compound & case & functional & remark & abs. excess shear stress (per face, along the 5.01 Å cell axis) [N/m] \\
\hline
free-standing HfO2 slab (parent phase: polar orthorhombic Pca21, orientation: (101), cation layers: 8) & top and bottom surfaces each with 4 adsorbed H2O per 36 Å² cell, polar direction c & r²SCAN+rVV10 & not checked against measurements; includes the effect of the field from its faces' net charge; it may have no barrier to the lower form; only metastable & 0.82 \\